Sb substituting for In ($\mathrm{Sb_{In}}$) in indium gallium zinc oxide (ZnInGaO$_{4}$) (R3m) (ordered approximant, net defect charge +2 e, 1×10²⁶ defects/m³, e-ph scattering omitted) was studied in r2SCAN + T-matrix and Boltzmann transport (remark: this method missed its lab check on dopants that give free carriers; the defect's scattering is probably a little low; the real, disordered material conducts heat much less well), where its lattice thermal conductivity at 300 K (along c) equals 16.0 W/(m K).
Ta on C's site in 4H-SiC (P63mc) (4H polytype, quasi-cubic (k) C site, charge +2, 1 unpaired electron, Ta relaxed off the site, no free-carrier scattering, 1e20 defects/cm³) was studied in PBEsol (partly with r2SCAN force constants) + T-matrix and Boltzmann transport (remark: the same calculation in r2SCAN missed its lab check on dopants that give free carriers; the defect's scattering is probably a little low; leaves out scattering by the defect's spin or reorientation; from a small supercell, whose images affect the defect strongly), where its lattice thermal conductivity at 300 K (perpendicular to c) equals 86.3 W/(m K) and its lattice thermal conductivity at 300 K (along c) equals 83.6 W/(m K).